Compound	Case	Theory	Remark	Transition-state destabilisation relative to the clean surface, both energies referenced to the gas (positive = less stable) [eV]
elementary step CH3CH(CH3)OH(ad) → CH3CH(CH3)O(ad) + H(ad) on acac-modified Mo(110) (ligand density 2.3 nm⁻²)	1.75 nm² cell, acac: acetylacetonate	r2SCAN+rVV10//rev-vdW-DF2	the same calculation in rev-vdW-DF2 missed its lab check on clean surfaces' barriers; the layer has a lower arrangement that the search missed; the clean surface's cell may differ in width	0.33
the reaction Ir(hfac)(CO)2* → Ir(CO)2* + hfac* on Ir(111) precovered with 5.6 CO per nm²	1.61 nm² cell, hfac: hexafluoroacetylacetonate	optB88-vdW//rev-vdW-DF2	the same calculation in rev-vdW-DF2 missed its lab check on clean surfaces' barriers; DFT didn't follow the whole path; the clean surface's value is doubtful	1.04
the reaction CH3CH2OH* → CH2CH2OH* + H* on Ru(0001) precovered with 1.3 hfac per nm²	1.59 nm² cell, hfac: hexafluoroacetylacetonate	optB88-vdW//rev-vdW-DF2	the same calculation in rev-vdW-DF2 missed its lab check on clean surfaces' barriers; the clean surface's cell may differ in width	-0.41
loss of one H atom from adsorbed RhH(CO)4 to the Rh(111) surface, leaving Rh(CO)4* and H*, at a CO precoverage of 6.0 per nm²	surface cell area 1.01 nm²	rev-vdW-DF2	this method missed its lab check on clean surfaces' barriers; the layer rearranges into a higher form than its reference, and a lower one may exist; the clean surface was searched harder than the layer; it binds differently on the clean surface; the clean surface's value is doubtful	0.71